Formula & Space group & Case & Functional & Remark & Result \\
\hline
rutile titanium(IV) oxide & P4₂/mnm, no. 136 & O vacancy defect (Vac_O), net spin 1 μB at charge +1 and 2 μB at charge 0 & HSE06 & depends on the cell's size & mass-weighted displacement ΔQ between charge states +1 and 0 2.17 amu^½ Å; largest atom displacement on changing charge state, +1/0 0.10 angstrom \\
4H-carborundum & - & As at the Si position paired with Al at the Si position (As_Si–Al_Si), 4H polytype, charge 0, on the Si site with 4 C at 1.89 to 1.90 Å and the Si site with 4 C at 1.88 to 1.89 Å, atom: C with 2 Si at 1.87 Å, 1 As at 1.89 Å and 1 Al at 1.99 Å, 1.9 Å from the defect & r²SCAN ΔSCF & such values missed their lab check & C 1s core-level shift relative to the same site in the perfect crystal 0.10 eV; C 1s BE shift referenced to the mean over C sites in the pristine host 0.13 eV; initial-state C 1s binding-energy shift with respect to the corresponding site in the pristine crystal 0.18 eV; final-state term of the C 1s CLS (referenced to the equivalent site in the defect-free bulk) -0.08 eV \\
aluminium nitride (AlN) & - & Zr at the Al position paired with Y at the Al position (Zr_Al–Y_Al), charge -1, spin 1, about Cs symmetry & PBEsol on HSE06 geometries & sensitive to the k-mesh & total spin-up minus spin-down population of the Al atoms 0.35 electrons; total spin-up minus spin-down population of the N atoms 0.49 electrons; total spin-up minus spin-down population of the Y atoms 0.33 electrons; total spin-up minus spin-down population of the Zr atoms 0.82 electrons \\
first transition state in the aqueous cleavage of the Ti-O bond of Ti(OSiH3)2(OH)-OSiH3 (a cluster model of a silicate of Ti) by H3PO4 & - & 3 further explicit waters, etchant at 1 mol/L, a path on which the metal first binds the new group; at this point: Ti-O forms & ωB97M-V/SMD//B3LYP-D4 & - & Ti(central)–O(leaving) Wiberg index 0.78; IAO charge on the central Ti atom 1.51 e; leaving O atom charge (IAO) -0.91 e; Wiberg bond index of the forming Ti–O bond 0.05 \\
monoclinic hafnium dioxide & P2₁/c, no. 14 & Se at the O position (Se_O), charge +3, spin 1/2, on the O site with 3 Hf at a mean 2.08 Å, about C1 symmetry, nucleus: O with 3 Hf at 2.07 to 2.16 Å, 2.53 Å from the atom with the most spin & DD-PBE0 on HSE06 geometries & this charge is never the stable one & isotropic hyperfine parameter a for ¹⁷O -35.5 MHz; anisotropic ¹⁷O hyperfine coupling constant b (A∥ = a + 2b) -18.2 MHz; ¹⁷O C_Q 1.62 MHz; atomic spin population (Voronoi partitioning) 0.114 electrons \\
TiAlN₂ & I4₁/amd, no. 141 & S at an interstitial site (Sᵢ), another low site, S takes a site of N and pushes that atom out, S next to 3 Al and 3 Ti and 3 N, host N displaced off the lattice sites, 0.07 Å from the nearest ideal N site & r2SCAN & rough, from a coarse k-mesh & Ω_rel 21.8 Å3 \\
amorphous Hf2Si2O5N2 & - & reaction Si-N + HBr → Si-Br + H-N of one molecule with one Si-N bond, at one 1.69 Å bond picked for a low transition state, with the attacked Si bonded to 3 O and 1 N, and the leaving N to 1 Si and 3 Hf at angles of 95°, 97° and 138° to the bond & r²SCAN+rVV10 & a learned potential made the glass; the molecule splits at another bond first; the attacked bond doesn't fully break & reaction-energy zero-point correction ΔZPE (free gas and pristine glass as reference) 0.13 eV \\
non-crystalline Ga₂O₃ & - & Ga atom (bonded to 4 O; 2.84 Å from the defect) at interstitial H (charge -1; as H on metal; nearest metals Ga at 1.5 Å, Ga at 2.5 Å, Ga at 2.8 Å, Ga at 3.0 Å and Ga at 3.2 Å) & HSE06 on r²SCAN geometries & such values missed their lab check; a learned potential made the glass; usually not the lowest form at this charge; includes a lasting rearrangement of the glass & ⁷¹Ga quadrupole coupling constant (C_Q) 14.6 MHz \\
amorphous Si₂N₂O surface bearing 1.7 NH₂, 3.4 OH and 3.4 NH nm⁻² & - & Hf atom (bonded to 4 I, and to O of the surface) of intact adsorbed HfI4, coverage 0.85 per nm² & PBEsol ΔSCF on r²SCAN+rVV10 geometries & its lab check passed, but had no case like this; one small patch, and a learned potential made the glass; the surface is metastable, as it has a lower form; its calibration, in a metal, may not carry over; a bond of the surface opens; less sure for a transition metal in a compound & Hf 4f7/2 core-level binding energy (CLBE, from the surface's pre-adsorption vacuum level, aligned to one measured peak) 20.74 eV \\
reaction HI* + O* → OH* + I* on Si-terminated ZrSi2(021) (axes c < a < b) & - & - & harmonic transition-state theory on rev-vdW-DF2 & this method missed its lab check on barriers & log₁₀(k_1/s⁻¹), forward step, per site with θ = 1 for each adsorbed reactant, T = 200 °C 9.7; log₁₀(k_1/s⁻¹), forward step, per site with θ = 1 for each adsorbed reactant, T = 300 °C 10.1; log₁₀(k_1/s⁻¹), forward step, per site with θ = 1 for each adsorbed reactant, T = 400 °C 10.4; common logarithm of the rate constant of the back reaction in s⁻¹ per site, at 300 °C and unit coverages -0.3 \\
amorphous InGaZnO4 of low density (4.75 g/cm³) & - & Zn atom (neighbours O at 1.92 and 1.94 Å; H at 1.53 Å; nearest metal Zn at 2.87 Å; 1.53 Å from the defect) at an O vacancy with one H 3.0 Å away (charge -1; as H on metal; the missing O was bonded to 2 In and 1 Zn; the metals nearest to the vacant site are In at 1.4 Å, In at 2.4 Å, Zn at 2.6 Å, Ga at 3.1 Å and In at 3.7 Å) & r²SCAN ΔSCF & not checked against measurements; a learned potential made the glass; metals trap two of the electrons, and in HSE06 such forms are almost never as stable as charge +1; without the cell's charged background, about 0.2 eV higher per unit of positive charge & zinc 2p core-level binding energy minus its mean value in the film without defects -0.75 eV \\
a-InGaZnO (In:Ga:Zn = 1:1:2) & - & Zn atom (bonded to 4 O; 2.57 Å from the defect) at interstitial H (charge -1; as H on metal; nearest metals Ga at 1.6 Å, In at 2.2 Å, Zn at 2.6 Å, Zn at 2.7 Å and Ga at 3.6 Å) & LAK on r²SCAN geometries & such values missed their lab check; a learned potential made the glass; usually not the lowest form at this charge; includes a lasting rearrangement of the glass & ⁶⁷Zn quadrupole coupling C_Q (eQV_zz/h) -26.2 MHz \\